First-principles data

Within harmonic transition-state theory on r2SCAN+rVV10//rev-vdW-DF2, the loss of one F atom from adsorbed CF3C(O)CC(CF3)O to the Rh(100) surface, leaving CF2C(O)CC(CF3)O* and F* (remark: the same calculation in rev-vdW-DF2 missed its lab check on barriers) is found to have a log10 of the forward rate constant in s⁻¹ at 200 °C of 2.5, a log10 of the forward rate constant in s⁻¹ at 300 °C of 4.4, a log10 of the forward rate constant in s⁻¹ at 400 °C of 5.7 and a 300 °C reverse rate constant per site at unit coverages, log10(k/s⁻¹) of 3.5.
Within DFT (r2SCAN), Mg substituting for Ti at the coincidence interface of C54 TiSi2(001) with Si-terminated 3C-SiC(111) (substituting for Ti 0.8 Å from the interface plane, one solute atom per 0.59 nm², matched at 3:7 surface cells, rotated by 10.7°, SiC strained by 1.6% and 1%, with a the shortest axis and c the longest) (remark: not checked against measurements; an idealized interface, with no sites tried inside the SiC) is found to have an E_seg relative to a substitutional site in bulk TiSi2 (negative if bound) of -1.23 eV.
Within LAK on r2SCAN geometries, an O atom (bonded to 1 In and 3 Zn at 1.92 to 2.17 Å) in amorphous In-Zn-O with In:Zn = 1:5 (pristine, quenched model 3) (remark: such values missed their lab check; a learned potential made the glass) is found to have a NQCC C_Q for ¹⁷O of 2.51 MHz.
Within RPBE//rev-vdW-DF2, the reaction Ir(MeCp)(cod)* → Ir(cyclo[C(CH2)CHCHCHCH])(cod)* + H* on Ir(100) (cod: 1,5-cyclooctadiene) is found to have a reaction barrier measured from the adsorbed reactant of 0.63 eV and a transition-state energy relative to the gas-phase reactant of 0.73 eV.
Within r2SCAN with a full core hole, an O atom (neighbours In at 2.03 Å (which has 5 O), In at 2.15 Å (5 O), In at 2.28 Å (6 O)) in non-crystalline InGaZnO4 formed by cooling at 270 kelvin per picosecond (defect-free, melt-quenched sample 8, broadened by 1 eV, energy scale aligned to the experimental peak of ZnO) (remark: such values missed their lab check; a learned potential made the glass) is found to have an O K-edge XANES onset energy at σ = 0.25 Mb of 530.94 eV, a spectral centroid E_c of the oxygen K-edge absorption in the range 528 to 548 eV of 538.28 eV, a location of the 1st of 4 maxima in the O K-edge absorption cross-section of 532.9 eV, an O K-edge XAS peak position (peak 2 of 4) of 537.7 eV, an oxygen K-edge NEXAFS peak position (3rd peak out of 4) of 542.0 eV and a 4th peak energy in O K-XANES (of 4 peaks) of 545.7 eV.
O-deficient monoclinic Hf0.5Zr0.5O2 (P21/c) with 3.12% of O sites vacant and uncompensated (polar-phase (111) in-plane lattice, ε_∥ = +2%, this phase in its lowest-energy epitaxial orientation, single quasirandom Hf16Zr16O62 supercell) was studied in DFT (PBEsol) (remark: not checked against measurements), where its total energy difference with respect to the Pca2_1 ferroelectric film equals -17.2 meV per formula unit.
The reaction O-H* + HfCl4 → O-HfCl3* + HCl (first ligand exchange) on chlorinated α-Al2O3(0001) (terminal Cl density 5.1 nm⁻², bridging OH density 5.1 nm⁻²) (A_cell = 1.37 nm²) was studied in r2SCAN+rVV10, where its calculated E_LUMO − E_HOMO of the thin slab before the step (surface states counted) equals 5.96 eV and its calculated thin-slab band gap including surface states after the reaction and removal of any gaseous product equals 3.97 eV.
Within RPBE on rescaled rev-vdW-DF2 geometries, outward diffusion of N at the Si-terminated ZrSi2(021) surface (axes c < a < b, the most weakly bound atom of an adsorbed layer of 4.9 N atoms/nm² (3 per cell), with the others left on the surface, from its most stable site 2.58 to 5.16 Å deep to that up to 2.58 Å deep) (remark: not checked against measurements; a lower route may have been missed) is found to have a zero-point-exclusive overall barrier height of 0.53 eV.
Within LAK on r2SCAN geometries, an O atom (bonded to 3 In and 1 Zn; 3.00 Å from the defect) at interstitial H (charge -1; as a hydroxyl; nearest metals Zn at 2.4 Å, Zn at 2.5 Å, Ga at 2.9 Å, Ga at 3.2 Å and In at 3.3 Å) in amorphous In-Ga-Zn-O (In:Ga:Zn = 3:1:2) (remark: such values missed their lab check; a learned potential made the glass; it may ionize in a larger cell; metals trap two of the electrons, and in HSE06 such forms are almost never as stable as charge +1; includes a lasting rearrangement of the glass) is found to have a NQCC C_Q for ¹⁷O of -2.45 MHz.
the surface reaction SiHCl3(ads) → SiHCl2(ads) + Cl(ads) on CoSi(100) (Co/Si termination, Co precoverage 20.5 nm⁻²) (slab cell with a surface area of 1.17 nm²) was studied in optB88-vdW//rev-vdW-DF2 (remark: the same calculation in rev-vdW-DF2 missed its lab check on clean surfaces' barriers; further bonds break past the saddle), where its transition-state energy relative to the gas-phase reactant equals -0.48 eV.
an Nb atom inserted into amorphous TaN (largest-void insertion with ionic relaxation, mean of the per-site values) was studied in RPBE on r2SCAN geometries (remark: the same calculation in r2SCAN missed its lab check; a learned potential made the glass; other atoms move most in some hops; an estimate, as the glass settled further at some sites; single hops understate the barrier to diffusion), where its E_sol at the saddle point of the easiest hop, referenced to bulk Nb equals 2.56 eV.
An O atom (bonded to 1 Ga and 2 Zn; 2.92 Å from the defect) at an O vacancy holding two H (charge 0; as two H on metals; the missing O was bonded to 1 Ga and 3 Zn; nearest metals Zn at 2.0 Å, Ga at 2.2 Å, Zn at 2.3 Å, Zn at 2.3 Å and Ga at 3.3 Å) in amorphous Ga-Zn-O with Ga:Zn = 1:2 was studied in HSE06 on r2SCAN geometries (remark: such values missed their lab check; a learned potential made the glass), where its NQCC C_Q for ¹⁷O equals 4.56 MHz.